Computed values

Compound; Symmetry; Method; Bulk modulus [GPa]
SrGeSSe; P4/mmm; WC; 57
ordered Ge0.5Si2Sn0.5C2; #82; PET-OMat-S+D3(BJ) (machine-learned potential); 158
WVSi2C4; P3m1; PBEsol; 228
Sc2RuPd; #123; PBEsol; 141
RuPd2NiGe2; #115; PBEsol; 187
InAlO3; R-3; PET-OMAD-S (machine-learned potential); 193
KHCl2; #140; SevenNet-0 (machine-learned potential); 13
W5TaAl2; #115; PET-OMAD-S (machine-learned potential); 233